{"formula": "LaO3Sc", "sg": "P21/m", "case": "(001) surface plane, 19.2 Å film", "xc": "HSE", "E_vac − E_VBM [eV]": 6.20}
{"formula": "MgPbSSe", "sg": "P-6m2", "xc": "PET-OMat-S (machine-learned potential)", "lowest zone-center optical phonon frequency (negative if imaginary) [cm^-1]": 32.09}
{"formula": "GaAlSb2", "sg": "I-42d", "case": "(110) surface, 8.7 Å film", "xc": "GGA-PBEsol", "E_vac − E_CBM [eV]": 4.12}
{"formula": "Al3NiY3", "sg": "P-1", "case": "neutral aluminum vacancy (next to 2 Al and 3 Ni), 28-atom cell, from the pure elements", "xc": "vdW-DF-C09", "remark": "doubtful: it includes the strain energy of another functional's geometry", "defect formation energy [eV]": 2.34}
{"formula": "AgBa2Pt3Sn4", "sg": "P-4m2", "case": "neutral tin vacancy (site 3 of 3), 30-atom cell", "xc": "HSE", "average DOS within approximately ±0.4 eV of the Fermi level [states/eV per atom]": 0.406}
{"formula": "AgMo7", "sg": "C2/m", "case": "gold substitutional on silver, 1 in 4", "xc": "HSE", "substitutional energy [eV]": -0.83}
{"formula": "As2Ga2InSb", "sg": "Cm", "case": "(010) surface plane, 4.2 Å film", "xc": "WC", "E_vac − E_VBM [eV]": 4.99}
{"formula": "NSSc4", "sg": "C2/m", "xc": "GGA-PBEsol", "remark": "without LO-TO splitting", "highest phonon wavenumber at q = 0 (without LO–TO splitting) [cm^-1]": 458}